Calculated properties

* La6Sb2As3Se (space group C2/m, #12): r²SCAN+rVV10 imaginary part of the interband dielectric function at 0.5 eV 0.66, imaginary part of the interband dielectric function at 0.75 eV 0.32, imaginary part of the interband dielectric function at 1 eV 0.80, imaginary part of the interband dielectric function at 1.25 eV 3.2, imaginary part of the interband dielectric function at 1.5 eV 6.5, imaginary part of the interband dielectric function at 2 eV 7.3
* BaTi5O11 (space group P21/c): r²SCAN shifted to the HSE06 gap optical absorption edge at 1 μm⁻¹ (direct transitions only) 4.51 eV, calculated E_onset − Eg 0.22 eV, optical absorption edge at 10 μm⁻¹ (direct transitions only) 4.66 eV, absorption coefficient at 589 nm from direct transitions 0.00 per μm, ideal PCE at 0.5 μm absorber thickness (direct transitions only) 0.0 %